TcI4 (P2/c) was studied in r2SCAN+rVV10 shifted to the HSE06 gap, where its calculated energy difference ΔE (absorption onset minus band gap) equals 0.04 eV, its photon energy hν at the 10 per micron onset of direct absorption equals 1.75 eV, its direct optical absorption coefficient α at λ = 589 nm equals 34 per μm and its η_max of an ideal 0.5 μm thick solar cell (direct transitions only) equals 31.1 %.
Within r2SCAN, Ba2InGa3Sn4 (P-4m2, tetragonal) is found to have an avg. Im ε_inter for λ from 800 to 2500 nm of 23.
La8Ni2Ru (C2/m, monoclinic) was studied in r2SCAN, where its mean Bader effective charge Q_B of La equals 0.58 e, its mean Bader effective charge Q_B of Ni equals -1.42 e and its mean Bader effective charge Q_B of Ru equals -1.81 e.
Within r2SCAN shifted to the HSE06 gap with spin–orbit coupling, CaAcBiTe (R3m) is found to have a refractive index for 589 nm light polarised normal to the c axis of 3.41 and an index of refraction for c-polarized light (589 nm) of 3.34.
Within r2SCAN shifted to the HSE06 gap, Ra2BiAmO6 (C2/m, monoclinic) is found to have a calculated energy difference ΔE (absorption onset minus band gap) of 0.10 eV, a photon energy hν at the 10 per micron onset of direct absorption of 1.66 eV, a direct optical absorption coefficient α at λ = 589 nm of 42 per μm and a η_max of an ideal 0.5 μm thick solar cell (direct transitions only) of 29.2 %.
Within r2SCAN, Ba2Pt4Ge3Bi (P-4m2, tetragonal) is found to have a mean Bader effective charge Q_B of Ba of 1.31 e, a mean Bader effective charge Q_B of Pt of -0.95 e, a mean Bader effective charge Q_B of Ge of 0.27 e and a mean Bader effective charge Q_B of Bi of 0.34 e.
Within HSE06, CeSc2Br6 (C2/m, monoclinic) is found to have a calculated band gap of 0.55 eV.
La8Pt5Au (I-4, tetragonal) was studied in r2SCAN, where its nearest-neighbour La–Pt distance equals 2.90 Å and its nearest-neighbour La–Au distance equals 3.05 Å.